Compound & Space group & System & Method & Remark & Result \\
\hline
Ru & P6$_{3}$/mmc, No. 194 & interstitial N paired with W substituting for Ru, 3.63 Å pair in a 96-site cell, 2 host atoms common to both first shells, N–Ru coordination number 6 & r2SCAN & not checked against measurements; may not be converged with the k-mesh & binding energy (positive if they attract) 0.029 eV \\
amorphous In-Ga-Zn oxide (In:Ga:Zn = 3:1:1) & - & O atom (bonded to 3 In; 3.58 Å from the defect) at an O vacancy (charge +2; the missing O was bonded to 3 In and 1 Zn; nearest metals Zn at 2.1 Å, In at 2.3 Å, In at 2.4 Å, In at 2.6 Å and Ga at 3.8 Å) & r2SCAN & not checked against measurements; a learned potential made the glass; without the cell's charged background, about 0.2 eV higher per unit of positive charge; with the core hole its sign may differ & initial-state O 1s binding-energy shift (relative to its element's mean in the defect-free film) -0.41 eV; initial-state O 1s binding-energy shift (relative to the same atom without the defect) 0.09 eV \\
hydrogen interstitial (H_i) in amorphous In-Si oxide with In:Si = 5:1 & - & Δμ = 0 relative to ½H$_{2}$, E$_{F}$ = CBM, sample 3 with 155 atoms & r2SCAN & a learned potential made the glass; not checked against measurements & formation energy at the most stable site (charge +1) -1.47 eV; formation energy at the most stable site (charge -1, counting only the hydride at -1) 0.42 eV \\
4H-SiC & P6$_{3}$mc, No. 186 & phosphorus substituting for carbon adjacent to magnesium substituting for silicon, 4H polytype, charge -1, C3v symmetry, local vibrational mode: the 4th highest of 5, mostly of atoms other than the defect's Mg, 2-fold degenerate, in a phonon gap & r2SCAN & - & share of the mode's kinetic energy (on a C 2.57 Å from the defect's Mg) 0.47; share of the mode's kinetic energy (on a C 2.04 Å from the defect's Mg, the highest in share of 3 such) 0.07; share of the mode's kinetic energy (on a C 2.04 Å from the defect's Mg, the 2nd highest in share of 3 such) 0.07; share of the mode's kinetic energy (on a C 2.04 Å from the defect's Mg, the 3rd highest in share of 3 such) 0.05; share of the mode's kinetic energy (on a nearby Si, the higher in share of 2 such) 0.04; share of the mode's kinetic energy (on the defect's Mg) 0.04 \\
α-AlF3(01-12) at its fivefold site & - & reaction Al* + 3 F* + PEt3(g) → Al vacancy + AlF3(PEt3)(g) at a top Al atom (originally bonded to 5 F), 1.92 nm² cell & r2SCAN+rVV10 & not checked against measurements & overall reaction energy per atom removed 3.90 eV \\
β-Si$_{3}$N$_{4}$(0001) with 6.0 OH/nm² and 6.0 NH/nm² & - & band of the antisymmetric deformation of CH3 bonded to N (mixed with the umbrella of CH3 bonded to N; 12 modes per cell) at the reacting site after the step O-H* + Hf(NMe2)4 → O-Hf(NMe2)3* + HNMe2, lateral cell size 1.5 nm² & PBEsol & not checked against measurements; the product may have lower forms; rough, from few k-points & infrared intensity (per cell, summed over both in-plane directions) 66 km/mol \\
a-Ga-Zn-O (cation ratio Ga:Zn = 1:2) & - & Zn atom (bonded to 4 O; 3.63 Å from the defect) at interstitial H (charge -1; as H on metal; nearest metals Zn at 1.7 Å, Zn at 1.8 Å, Zn at 1.9 Å, Zn at 2.6 Å and Zn at 3.3 Å) & r2SCAN & such values missed their lab check; a learned potential made the glass; usually not the lowest form at this charge; the sign means little, as η is near 1 & quadrupole coupling C_Q of ⁶⁷Zn -19.6 MHz; field-gradient asymmetry η 0.98 \\
Mo_2 cluster on the clean InP(110) surface & - & lowest-energy configuration found, surface reaction allowed & PBEsol & the same calculation in r2SCAN+rVV10 missed its lab check; an atom lies within the surface; the lowest form lies wholly beneath the top layer; it reacts with the surface, and a lower structure may well be missing & binding energy per atom against isolated adatoms (positive if bound) 0.66 eV; energy per atom relative to the bulk metal 1.34 eV \\
cubic GaAs & - & gallium antisite on the arsenic site adjacent to boron substituting for gallium, charge -1, spin 1/2, about Cs symmetry, nucleus: As with 4 Ga at 2.46 Å, 8.01 Å from the atom with the most spin, mean of 2 alike & HSE06 & the isotropic part lacks core polarization; in a test radical the isotropic part was over 25% off the all-electron value & isotropic ⁷⁵As hyperfine coupling a 14.7 MHz; axial ⁷⁵As hyperfine coupling b (A∥ = a + 2b) 7.99 MHz \\
alpha-Al2O3 & R-3c & Ca on Al's site next to Zr on Al's site, charge +1, spin 1/2, about C1 symmetry, nucleus: O with 3 Al at 1.86 to 1.93 Å, 1 O at 2.12 Å and 1 Ca at 2.13 Å, 2.12 Å from the atom with the most spin & DD-PBE0 on HSE06 geometries & - & isotropic ¹⁷O hyperfine coupling a -76.6 MHz; axial ¹⁷O hyperfine coupling b (A∥ = a + 2b) -73.1 MHz; quadrupole coupling eQVzz/h of ¹⁷O -6.82 MHz; net spin on the atom (in its Voronoi cell) 0.434 electrons \\
Si$_{2}$CN$_{4}$ & Aea2, No. 41 & zirconium substituting for carbon, at chemical potentials of -4.49 eV (Zr) and 0 eV (C) with respect to the elemental reference phases & r2SCAN with HSE06 band edges & the host itself is unstable; the chemical potentials are unsure; not converged with the cell's size; not checked against measurements & formation energy with Fermi level at valence band top (charge +2) 1.99 eV; formation energy with Fermi level at valence band top (charge 0) 4.23 eV; formation energy with Fermi level in mid gap 4.23 eV \\
amorphous In-Ga-Zn-O (In:Ga:Zn = 2:3:1) & - & O atom (bonded to 1 In, 2 Ga and 1 Zn; 2.59 Å from the defect) at interstitial H (charge +1; as a hydroxyl; nearest metals Zn at 2.3 Å, Zn at 2.4 Å, Ga at 2.4 Å, Ga at 2.5 Å and In at 3.0 Å) & r2SCAN & such values missed their lab check; a learned potential made the glass & quadrupole coupling C_Q of ¹⁷O 1.84 MHz; field-gradient asymmetry η 0.49 \\
Ni$_{2}$Al$_{3}$ & P-3m1, No. 164 & carbon interstitial, minimum-energy position, for CH$_{4}$ decomposing to dissolved C and free H$_{2}$ & PBEsol on rescaled r2SCAN geometries & not checked against measurements & solution energy (without zero-point energy) 4.17 eV; solution energy (with zero-point energy from r2SCAN) 3.63 eV \\
InGaZnO$_{4}$ & P2/m, No. 10 & tungsten substituting for indium adjacent to lithium substituting for zinc, Ga and Zn ordered in rows, charge +1, spin 1/2, on the In site with 6 O at a mean 2.19 Å, about C1 symmetry, nucleus: In with 6 O at 2.13 to 2.29 Å, 3.34 Å from the atom with the most spin & PBEsol on HSE06 geometries & sensitive to the k-mesh & quadrupole coupling eQVzz/h of ¹¹⁵In 165 MHz; net spin on the atom (in its Voronoi cell) 0.027 electrons \\
Ga$_{2}$O$_{3}$ (amorphous) & - & O atom (bonded to 3 Ga; 3.51 Å from the defect) at an O vacancy with one H 2.4 Å away (charge -1; as H on metal; the missing O was bonded to 4 Ga; the metals nearest to the vacant site are Ga at 1.2 Å, Ga at 1.5 Å, Ga at 3.2 Å, Ga at 3.4 Å and Ga at 3.4 Å) & LAK on r2SCAN geometries & such values missed their lab check; a learned potential made the glass; metals trap two of the electrons & quadrupole coupling C_Q of ¹⁷O 3.81 MHz \\
amorphous Ga-Zn oxide (Ga:Zn = 2:1) & - & Ga atom (neighbours O at 1.86, 1.87 and 1.87 Å; nearest metal Ga at 2.75 Å; 1.97 Å from the defect) with the most spin in its sphere at an O vacancy holding one H (charge 0; as H on metal; the missing O was bonded to 3 Ga; nearest metals Ga at 1.7 Å, Ga at 2.0 Å, Ga at 2.0 Å, Zn at 3.5 Å and Ga at 3.5 Å) & HSE06 on r2SCAN geometries & not checked against measurements; a learned potential made the glass; this method's Ga and In couplings were 30 to 70% too small in two measured radicals; the isotropic part lacks core polarization; this form is never the stable one in HSE06 & isotropic ⁶⁹Ga hyperfine coupling 2200 MHz; principal ⁶⁹Ga hyperfine value (smallest in size) 2133 MHz; principal ⁶⁹Ga hyperfine value (middle in size) 2137 MHz; principal ⁶⁹Ga hyperfine value (largest in size) 2328 MHz \\
InGaZnO$_{4}$:Tl (R3m) at a doping concentration of 7.7×10²⁰ cm⁻³ (6.25% of Zn replaced) & - & crystal with separate Ga and Zn layers, neutral dopants in a periodic supercell, undoped r2SCAN lattice parameters, without SOC & TASK on r2SCAN geometries & not checked against measurements; its carriers are neither clearly free nor bound & shift on doping of the lowest level into which the conduction band edge splits -0.280 eV; spectral weight of the lowest level into which the conduction band edge splits 85 %; shift on doping of the second-lowest level into which the conduction band edge splits 1.037 eV; spectral weight of the second-lowest level into which the conduction band edge splits 14 % \\
Ag & Fm-3m, No. 225 & Ga substituting for Ag at the (111) coherent twin boundary & r2SCAN (VASP) & - & relaxation volume (far from the fault) -6.7 Å³ \\
Pt & Fm-3m & Br trapped at a vacancy, Br next to 12 Pt, including the vacancy's formation, Br taken from HBr with release of H2 & PBEsol on rescaled r2SCAN geometries & not checked against measurements; run without spin, though r2SCAN would give the crystal moments & solution energy (without zero-point energy) 3.08 eV; solution energy (with zero-point energy from r2SCAN) 3.07 eV \\
Mo5Si3 & I4/mcm & W5Si3-type structure, in tension along [001], other stresses relaxed & r2SCAN & past the first instability in r2SCAN & volume change (at 25% tensile strain) 13.3 %; volume change (at 27.5% tensile strain) 14.8 %; volume change (at 30% tensile strain) 16.2 %; volume change (at 32.5% tensile strain) 17.7 %; volume change (at 35% tensile strain) 19.3 %; volume change (at 37.5% tensile strain) 20.7 % \\
diamond (C) & - & sulfur substitutional adjacent to a sulfur substitutional, charge +1, spin 1/2, about C2h symmetry, nucleus: C with 4 C at 1.52 to 1.56 Å, 2.91 Å from the atom with the most spin, mean of 4 alike & DD-PBE0 on HSE06 geometries & - & isotropic ¹³C hyperfine coupling a 11.6 MHz; axial ¹³C hyperfine coupling b (A∥ = a + 2b) 0.49 MHz; net spin on the atom (in its Voronoi cell) 0.003 electrons \\
α-cristobalite SiO2(101) with 4.9 single silanols per nm² & - & reaction O-SiH2Me* + O3 → O-SiH2(OOOMe)* (oxidant's insertion; following O-H* + SiH3Me → O-SiH2Me* + H2; the grafted Si is bonded to one O of the surface), 1.63 nm² cell & ωB97M-V//r2SCAN+rVV10 & not checked against measurements; a lower path may exist; one determinant describes ozone poorly & activation barrier (from the adsorbed state) 1.25 eV; transition-state energy (relative to the separated reactants) 0.96 eV; reverse barrier 4.23 eV; overall barrier (largest rise from any state to a later one) 1.25 eV \\
bilayer of a-HfO$_{2}$ on top of a-InGaZn$_{4}$O$_{7}$ & - & O atom (bonded to 1 Ga at 1.84 Å and 3 Zn at 2.01 to 2.13 Å; 3.0 Å from the defect's centre; 4.0 Å into the amorphous InGaZn4O7 from the interface) at an O vacancy with added 2 F (charge 0; 1.3 Å into the amorphous InGaZn4O7 from the interface) in a stack & HSE06 & one small model of the interface & intrinsic-atomic-orbital (IAO) charge of O (ground state) -1.15 e \\
H-decorated O vacancy near the interface of amorphous HfO$_{2}$ on amorphous In$_{3}$GaZn$_{2}$O$_{8}$ & - & 0.1 angstroms inside the HfO$_{2}$ (amorphous) from interface 1 & r2SCAN & one site in one model; the defect moves or rebonds away from this site; a lower structure may be missing; the passivant doesn't stay bonded at the defect; includes a wider rearrangement of the stack; not checked against measurements & passivation reaction energy (negative if exothermic) exchanging atoms with H2 molecules (Fermi level at mid-gap of amorphous In3GaZn2O8) -1.45 eV \\